Within rev-vdW-DF2, an antiparallel bilayer of SnSe2 on GaSe in AbbA AcB stacking (sites lettered from the bottom, anions in capitals, strained to a common lattice) (remark: not checked against measurements; sensitive to the choice of valence shells) is found to have a total energy relative to the AbbA BaC-stacked bilayer of 72.66 meV per unit cell and a vdW gap d_vdW (atomic plane to atomic plane) of 3.816 Å.
Within HSE06-D3(BJ) on r²SCAN+rVV10 geometries, an antiparallel bilayer of CdI2-type PbCl2 on InSe midway between AbbA BaC and AbbA CbA stacking (bottom-up stacking notation, uppercase anions, strained into a commensurate 1×1 cell) (remark: not checked against measurements; sensitive to the layer spacing, which this method didn't relax) is found to have a total energy relative to the AbbA BaC-stacked bilayer of 23.42 meV per unit cell.
Within r²SCAN+rVV10, the AbbA AcB structure of the antiparallel (AP) bilayer with PtS₂ above GaS (bottom-up stacking notation, uppercase anions, strained into a commensurate 1×1 cell) (remark: not checked against measurements) is found to have a total energy relative to the AbbA BaC-stacked bilayer of 71.43 meV per unit cell, a vdW gap d_vdW (atomic plane to atomic plane) of 3.765 Å and a Δφ (electrostatic potential in vacuum, above minus below) of -51.4 mV.
Within DFT (LDA), ZrS₂ on GaSe (antiparallel heterobilayer, AbbA CbA stacking) (bottom-up stacking notation, uppercase anions, strained into a commensurate 1×1 cell) (remark: not checked against measurements) is found to have a total energy relative to the AbbA BaC-stacked bilayer of -22.08 meV per unit cell, a vdW gap d_vdW (atomic plane to atomic plane) of 2.878 Å, a Δφ (electrostatic potential in vacuum, above minus below) of -108.7 mV, a rigid-layer shear (C) mode frequency of 19.3 1/cm and a rigid-layer breathing mode frequency of 35.6 1/cm.
CdBr₂ on InSe (antiparallel heterobilayer, AbbA CbA stacking) (bottom-up stacking notation, uppercase anions, strained into a commensurate 1×1 cell) was studied in rev-vdW-DF2 (remark: not checked against measurements; sensitive to the choice of valence shells), where its total energy relative to the AbbA BaC-stacked bilayer equals -3.48 meV per unit cell and its vdW gap d_vdW (atomic plane to atomic plane) equals 3.077 Å.
Within HSE06-D3(BJ) on r²SCAN+rVV10 geometries, the AbbA AcB structure of the antiparallel (AP) bilayer with HfSe₂ above GaSe (bottom-up stacking notation, uppercase anions, strained into a commensurate 1×1 cell) (remark: not checked against measurements; sensitive to the layer spacing, which this method didn't relax) is found to have a total energy relative to the AbbA BaC-stacked bilayer of 99.85 meV per unit cell.
an antiparallel bilayer of CdI2-type CaCl2 on InSe in AbbA CbA stacking (bottom-up stacking notation, uppercase anions, strained into a commensurate 1×1 cell) was studied in r²SCAN+rVV10 (remark: not checked against measurements), where its total energy relative to the AbbA BaC-stacked bilayer equals 6.39 meV per unit cell, its vdW gap d_vdW (atomic plane to atomic plane) equals 3.085 Å, its Δφ (electrostatic potential in vacuum, above minus below) equals 107.8 mV, its rigid-layer shear (C) mode frequency equals 17.2 1/cm, its rigid-layer breathing mode frequency equals 31.5 1/cm and its electron transfer from the bottom layer to the top layer equals -2.48 ×10¹² cm⁻².
Within optB86b-vdW, an antiparallel bilayer of SnS2 on GaSe in AbbA AcB stacking (sites lettered from the bottom, anions in capitals, strained to a common lattice) (remark: not checked against measurements; sensitive to the choice of valence shells) is found to have a total energy relative to the AbbA BaC-stacked bilayer of 76.06 meV per unit cell and a vdW gap d_vdW (atomic plane to atomic plane) of 3.764 Å.